Mg$_{2}$AlSbO$_{6}$ (R3) | derived from r2SCAN, and from the RPA on the lowest face (on RPBE's orbitals, with r2SCAN's relaxation) | Griffith fracture toughness (RPA) 0.75 MPa √m
Ruddlesden–Popper Ba$_{3}$Sn$_{2}$O$_{7}$ | derived from r2SCAN, and from the RPA on the lowest face (on RPBE's orbitals, with r2SCAN's relaxation) | Griffith fracture toughness (RPA) 0.47 MPa √m
ilmenite-type MgSnO3 (R-3) | derived from r2SCAN, and from the RPA on the lowest face (on RPBE's orbitals, with r2SCAN's relaxation) | Griffith fracture toughness (RPA) 0.68 MPa √m